Computed values

[r²SCAN+rVV10] wurtzite Al₀.₇₅Sc₀.₂₅N in which Mg replaces 6.25% of the cations and 2.08% of the N sites are left vacant for charge compensation, fully relaxed, single Al₃₃Sc₁₂Mg₃N₄₇ SQS: static dielectric constant in the c-plane, strain-clamped = 9.19, ε_33^S (static) = 12.82
[r²SCAN+rVV10] stepped 4H-SiC(0001̄) surface with bilayer steps, H-terminated except at the reaction site, reaction SiHCl3(g) → SiHCl2* + Cl* (dissociative adsorption) at two neighbouring atoms of a step's edge (bare Si and bare Si), 2.62 nm² simulation cell: length of the newly formed Si-Si bond in the product = 2.41 Å, d(Cl-Si) of the new bond, product = 2.11 Å